According to r2SCAN meta-GGA, NbGa (space group #63) (remark: metallic, and in good metals electrons carry most of the heat) has an electronic thermal conductivity by Wiedemann Franz at 300 K of 33 W/(m K), a bulk over shear modulus of 2.14, a longitudinal sound speed of 5.77 km/s, a transverse sound speed of 3.09 km/s, a mean sound speed of 3.46 km/s, a Debye temperature of 404 K and a minimum lattice thermal conductivity of 1.0 W/(m K).
According to r2SCAN meta-GGA, Nb4SnC2S (space group #187) (remark: metallic, and in good metals electrons carry most of the heat) has an electronic thermal conductivity by Wiedemann Franz at 300 K of 30 W/(m K), a bulk over shear modulus of 2.01, a longitudinal sound speed of 6.26 km/s, a transverse sound speed of 3.42 km/s, a mean sound speed of 3.81 km/s, a Debye temperature of 462 K and a minimum lattice thermal conductivity of 1.2 W/(m K).
Experimentally, VC0.5 (alloy, orthorhombic, Pbcn) has a Debye temperature of 490 K (calorimetric). At the r2SCAN meta-GGA level, V2C (space group Pbcn) (remark: metallic, and in good metals electrons carry most of the heat) shows an electronic thermal conductivity by Wiedemann Franz at 300 K of 15 W/(m K), a bulk over shear modulus of 2.09, a longitudinal sound speed of 8.54 km/s, a transverse sound speed of 4.62 km/s, a mean sound speed of 5.15 km/s, a Debye temperature of 694 K and a minimum lattice thermal conductivity of 2.0 W/(m K).
According to r2SCAN meta-GGA, Sc4Ir3 (space group #166) (remark: metallic, and in good metals electrons carry most of the heat) has an electronic thermal conductivity by Wiedemann Franz at 300 K of 30 W/(m K), a bulk over shear modulus of 2.60, a longitudinal sound speed of 4.63 km/s, a transverse sound speed of 2.33 km/s, a mean sound speed of 2.62 km/s, a Debye temperature of 294 K and a minimum lattice thermal conductivity of 0.74 W/(m K).
At the r2SCAN meta-GGA level, Ta4WRu (space group #123) (remark: metallic, and in good metals electrons carry most of the heat) shows an electronic thermal conductivity by Wiedemann Franz at 300 K of 65 W/(m K), a bulk over shear modulus of 2.65, a longitudinal sound speed of 4.71 km/s, a transverse sound speed of 2.36 km/s, a mean sound speed of 2.64 km/s, a Debye temperature of 307 K and a minimum lattice thermal conductivity of 0.80 W/(m K).
At the r2SCAN meta-GGA level, CaMgAu5 (space group #119) (remark: metallic, and in good metals electrons carry most of the heat) shows an electronic thermal conductivity by Wiedemann Franz at 300 K of 43 W/(m K), a bulk over shear modulus of 4.14, a longitudinal sound speed of 3.25 km/s, a transverse sound speed of 1.39 km/s, a mean sound speed of 1.57 km/s, a Debye temperature of 174 K and a minimum lattice thermal conductivity of 0.46 W/(m K).
At the r2SCAN meta-GGA level, Ti5Ir3 (space group P4/mmm) (remark: metallic, and in good metals electrons carry most of the heat) shows an electronic thermal conductivity by Wiedemann Franz at 300 K of 15 W/(m K), a bulk over shear modulus of 2.65, a longitudinal sound speed of 5.19 km/s, a transverse sound speed of 2.60 km/s, a mean sound speed of 2.92 km/s, a Debye temperature of 351 K and a minimum lattice thermal conductivity of 0.94 W/(m K).
At the r2SCAN meta-GGA level, LaRuSi (space group P4/nmm) (remark: metallic, and in good metals electrons carry most of the heat) shows an electronic thermal conductivity by Wiedemann Franz at 300 K of 14 W/(m K), a bulk over shear modulus of 1.71, a longitudinal sound speed of 4.25 km/s, a transverse sound speed of 2.44 km/s, a mean sound speed of 2.71 km/s, a Debye temperature of 290 K and a minimum lattice thermal conductivity of 0.65 W/(m K).